DFT results

1. millerite (NiS) (space group R3m, rhombohedral): r2SCAN meta-GGA density 5.40 g/cm³, energy above competing phases 36 meV/atom, cohesive energy 4.24 eV/atom, states at Fermi level 0.33 per eV per atom [experiment: density = 5.25 g/cm³ (millerite), cohesive energy = 4.12 eV per atom (millerite)]